{"compound": "MnB₂VO₆", "space_group": "#148", "system": "In_V, sublattice concentration 1/4", "method": "DFT-PBE", "substitution energy E_sub [eV]": 1.80}
{"compound": "In₃GaN₄", "space_group": "#6", "system": "Al_Ga, sublattice concentration 1/4", "method": "PBE+D3", "remark": "doubtful: it includes the strain energy of another functional's geometry", "substitution energy E_sub [eV]": -1.78}
{"compound": "wurtzite AlAs", "space_group": "P63mc", "system": "Se substituting for As, 1 in 18", "method": "r²SCAN+D3(BJ)", "remark": "doubtful: it includes the strain energy of another functional's geometry", "substitution energy E_sub [eV]": 0.73}
{"compound": "MgRh₆P₄", "space_group": "#187", "system": "As_P (9-fold site), sublattice concentration 1/12", "method": "DFT-PBEsol", "substitution energy E_sub [eV]": 0.96}
{"compound": "CaCu5-type YNi₅", "system": "Ca_Y, sublattice concentration 1/6", "method": "MACE-MPA-0 (machine-learned potential)", "substitution energy E_sub [eV]": 1.26}
{"compound": "tetragonal zirconium(IV) oxide", "system": "Nb_Zr, sublattice concentration 1/8", "method": "SevenNet-l3i5 (machine-learned potential)", "substitution energy E_sub [eV]": 3.12}
{"compound": "PaIr₃", "space_group": "#123", "system": "Ru_Ir (site 2 of 2), +2.4% biaxial strain in the (001) plane, 1/24 doping", "method": "DFT-PBEsol", "substitution energy E_sub [eV]": 0.55}
{"compound": "ZrPtS2Se2", "space_group": "P3m1", "system": "Cl substituting for S (next to 3 Zr), 1 in 8", "method": "DFT (LDA)", "remark": "doubtful: it includes the strain energy of another functional's geometry", "substitution energy E_sub [eV]": -0.40}
{"compound": "W2Mo2S7Se", "space_group": "P3m1", "system": "P substituting for S (site 2 of 7), 1 in 28", "method": "MACE-MPA-0+D3(BJ) (machine-learned potential)", "substitution energy E_sub [eV]": 1.53}
{"compound": "HfTi₄N₅", "space_group": "#166", "system": "W_Hf, sublattice concentration 1/4", "method": "DFT-PBE", "substitution energy E_sub [eV]": 3.10}
{"compound": "tellurium", "space_group": "#5", "system": "Sb_Te (site 2 of 2), +1.5% biaxial strain in the (112̄0) plane, 1/24 doping", "method": "SevenNet-0+D3(BJ) (machine-learned potential)", "substitution energy E_sub [eV]": -0.17}
{"compound": "ZrTiSi₂", "space_group": "#26", "system": "Al_Si (next to 2 Si, 3 Ti and 4 Zr), sublattice concentration 1/16", "method": "DFT-PBEsol", "substitution energy E_sub [eV]": 1.03}
{"compound": "TaNbAl₆", "space_group": "#12", "system": "Sn_Al (next to 8 Al, 3 Nb and 1 Ta), sublattice concentration 1/18", "method": "DFT-PBEsol", "substitution energy E_sub [eV]": 0.98}
{"compound": "Ca₄In₄SbAs₃", "space_group": "#160", "system": "P_Sb, sublattice concentration 1/4", "method": "DFT-PBEsol", "substitution energy E_sub [eV]": -0.31}
{"compound": "TiSnSe₄", "space_group": "#10", "system": "Bi_Sn, sublattice concentration 1/4", "method": "PBE+D3(BJ)", "substitution energy E_sub [eV]": 0.36}
{"compound": "Pb₃SnSeTe₃", "space_group": "#123", "system": "Bi_Pb (next to 1 Se and 5 Te), sublattice concentration 1/12", "method": "PW91", "remark": "doubtful: it includes the strain energy of another functional's geometry", "substitution energy E_sub [eV]": 0.70}
{"compound": "B1 zirconium(III) nitride", "system": "C_N, sublattice concentration 1/16", "method": "PET-MAD-S 1.6 (machine-learned potential)", "substitution energy E_sub [eV]": 1.38}
{"compound": "KMgScN₂", "space_group": "#115", "system": "In_Mg, sublattice concentration 1/8", "method": "DFT-PBE", "remark": "doubtful: it includes the strain energy of another functional's geometry", "substitution energy E_sub [eV]": 2.49}
{"compound": "Cd₅Hg₂SeTe₆", "space_group": "#44", "system": "Bi_Te (site 1 of 3), sublattice concentration 1/12", "method": "DFT-PBE", "substitution energy E_sub [eV]": 1.65}
{"compound": "rhombohedral LaAlO3", "space_group": "R-3c", "system": "Hf substituting for La, 1 in 8", "method": "optB86b-vdW", "remark": "doubtful: it includes the strain energy of another functional's geometry", "substitution energy E_sub [eV]": 4.23}
{"compound": "MnHg₂S₃", "space_group": "#119", "system": "Tl_Hg, sublattice concentration 1/8", "method": "AM05", "remark": "doubtful: it includes the strain energy of another functional's geometry", "substitution energy E_sub [eV]": 0.50}
{"compound": "Nb₂CN", "space_group": "#164", "system": "Ta_Nb, +2% biaxial strain in the (0001) plane, 1/18 doping", "method": "SevenNet-0 (machine-learned potential)", "substitution energy E_sub [eV]": -0.24}
{"compound": "Ca₃PbF₈", "space_group": "#123", "system": "Bi_Pb, sublattice concentration 1/4", "method": "DFT-PBE", "substitution energy E_sub [eV]": 2.47}
{"compound": "WMoS₂Se₂", "space_group": "#164", "system": "Fe_W, sublattice concentration 1/6", "method": "MACE-MPA-0+D3(BJ) (machine-learned potential)", "substitution energy E_sub [eV]": 1.56}
{"compound": "B20 cobalt monosilicide", "system": "Zn_Co, sublattice concentration 1/16", "method": "DFT-PBEsol", "substitution energy E_sub [eV]": 2.70}
{"compound": "Ti₄InAlC₂", "space_group": "#187", "system": "Zn_Al, sublattice concentration 1/4", "method": "PET-OMAD-S (machine-learned potential)", "substitution energy E_sub [eV]": 0.60}
{"compound": "GaAlSb₂", "space_group": "#160", "system": "Zn_Al, sublattice concentration 1/7", "method": "PET-OMat-S (machine-learned potential)", "substitution energy E_sub [eV]": 0.30}
{"compound": "RbMgBO3", "space_group": "P63/mmc", "system": "Si substituting for B, 1 in 6", "method": "PET-OMat-S (machine-learned potential)", "substitution energy E_sub [eV]": 1.39}
{"compound": "aluminium nitride", "space_group": "#216", "system": "Mg_Al, sublattice concentration 1/16", "method": "DFT-PBEsol", "substitution energy E_sub [eV]": 3.44}
{"compound": "Si₃C₂Ge", "space_group": "#119", "system": "P_C, sublattice concentration 1/10", "method": "DFT-PBE", "remark": "doubtful: it includes the strain energy of another functional's geometry", "substitution energy E_sub [eV]": 0.41}
{"compound": "GaSe", "space_group": "P-6m2", "system": "Cd substituting for Ga (site 1 of 2), 1 in 16", "method": "SevenNet-0 (machine-learned potential)", "remark": "doubtful: it includes the strain energy of another functional's geometry", "substitution energy E_sub [eV]": 1.01}
{"compound": "Li₅In₄", "space_group": "#164", "system": "Pb_In (next to 3 In and 11 Li), sublattice concentration 1/16", "method": "DFT-PBEsol", "substitution energy E_sub [eV]": 0.31}